Calculated properties

At the r²SCAN+U and HSE06 level, NiCr3(PO4)4 [Pm, monoclinic] shows a frequency of the highest polar LO mode of 1302 cm-1.